DFT results

At the r2SCAN level, Y3Ru2Zn4 (space group C2/m) shows an yttrium 4d density of states at the Fermi energy per eV per yttrium atom of 0.57, a ruthenium 4d density of states at the Fermi energy per eV per ruthenium atom of 0.56 and a zinc 3d density of states at the Fermi energy per eV per zinc atom of 0.011.